Computed values

Formula	Symmetry	Case	Method	Remark	Result
TiHfO<sub>4</sub>	Cmmm	under biaxial strain of +1.6% in the (001) plane	GLLB-SC	-	direction-averaged hole mass m<sub>h</sub> (harmonic mean) 2.422 m_0
Sr<sub>3</sub>GeTe	P3m1	-	GLLB-SC	doubtful	direction-averaged hole mass m<sub>h</sub> (harmonic mean) 0.686 m_0
Ga<sub>2</sub>AlAs<sub>3</sub>	Imm2	under biaxial strain of +2% in the (001) plane, other dimensions fixed	DFT-PBEsol	-	direction-averaged hole mass m<sub>h</sub> (harmonic mean) 0.093 m_0; ΔE vs. the undeformed cell 8.309 meV per atom; mean biaxial stress (tension positive) 2.916 GPa
chalcopyrite zinc tin phosphide	-	-	DFT-r2SCAN	-	direction-averaged hole mass m<sub>h</sub> (harmonic mean) 0.183 m_0; G<sub>Hill</sub> 43.66 GPa; polycrystalline Young's modulus (Hill) 109.4 GPa; elastic stiffness c11 111.8 GPa; elastic stiffness c12 53.99 GPa
Rb<sub>2</sub>CuSbCl<sub>6</sub>	Fm-3m	-	rSCAN	-	direction-averaged hole mass m<sub>h</sub> (harmonic mean) 0.408 m_0
CdPbTe2	P-4m2	on the lattice of CdHgTe2	DFT-PBEsol	doubtful: the gap is so narrow that the bands may be inverted	direction-averaged hole mass m<sub>h</sub> (harmonic mean) 0.366 m_0
Zr3Ge3N8	Imm2	-	DFT-PBE	doubtful	direction-averaged hole mass m<sub>h</sub> (harmonic mean) 2.643 m_0
monoclinic hafnium dioxide	-	under biaxial strain of -1% in the (100) plane	DFT-PBEsol	doubtful	direction-averaged hole mass m<sub>h</sub> (harmonic mean) 2.463 m_0
ScGaInAlO<sub>6</sub>	Cm	-	TASK	doubtful	direction-averaged hole mass m<sub>h</sub> (harmonic mean) 2.199 m_0
BaCaW2O8	I-4	-	DFT-r2SCAN	doubtful	direction-averaged hole mass m<sub>h</sub> (harmonic mean) 2.486 m_0
orthorhombic Ag2SO4	Fddd	-3% biaxial strain in the (100) plane	DFT-r2SCAN	doubtful	direction-averaged hole mass m<sub>h</sub> (harmonic mean) 1.486 m_0
InNbC<sub>2</sub>	P6<sub>3</sub>mc	-	PBEsol+SOC	-	direction-averaged hole mass m<sub>h</sub> (harmonic mean) 0.630 m_0
ScAl<sub>3</sub>N<sub>4</sub>	Cm	in the GaAl<sub>3</sub>N<sub>4</sub> lattice	DFT-PBEsol	doubtful	direction-averaged hole mass m<sub>h</sub> (harmonic mean) 4.018 m_0
GeZr<sub>3</sub>O<sub>8</sub>	Amm2	-	DFT-PBE	doubtful	direction-averaged hole mass m<sub>h</sub> (harmonic mean) 1.837 m_0
CaMgAsBr	Pmm2	at p = 1 GPa	DFT-PBE	doubtful	direction-averaged hole mass m<sub>h</sub> (harmonic mean) 1.954 m_0
BaSrZr<sub>2</sub>O<sub>6</sub>	Pmm2	-	DFT-PBEsol	doubtful	direction-averaged hole mass m<sub>h</sub> (harmonic mean) 1.407 m_0